Hf₃Si₃N₈ (space group #146) | PET-OMAD-S (machine-learned potential) | isotropic shear modulus μ (Hill approximation) 73.19 GPa | E_VRH 190.3 GPa | single-crystal elastic constant C11 225.6 GPa | single-crystal elastic constant C12 112.2 GPa | single-crystal elastic constant C13 99.93 GPa | single-crystal elastic constant C33 377.6 GPa
SnSi2Ge3 (space group Cc) | PET-MAD-S 1.6 (machine-learned potential) | isotropic shear modulus μ (Hill approximation) 40.13 GPa | E_VRH 100.5 GPa | Poisson's ratio (Voigt–Reuss–Hill average) 0.252 | Vickers hardness (empirical model) 6.060 GPa | longitudinal sound velocity vl (polycrystalline) 5.121 km/s | isotropic aggregate VS 2.949 km/s
NbSnO₄ (space group #13) | MACE-MPA-0 (machine-learned potential) | isotropic shear modulus μ (Hill approximation) 39.36 GPa | E_VRH 106.8 GPa | Poisson's ratio (Voigt–Reuss–Hill average) 0.357 | longitudinal sound velocity vl (polycrystalline) 5.539 km/s | isotropic aggregate VS 2.614 km/s | Debye temperature ΘD from the average sound velocity 370.2 K
YGa₂AlN₄ (space group #6) | PET-MAD-S 1.6 (machine-learned potential) | isotropic shear modulus μ (Hill approximation) 68.71 GPa | E_VRH 181.1 GPa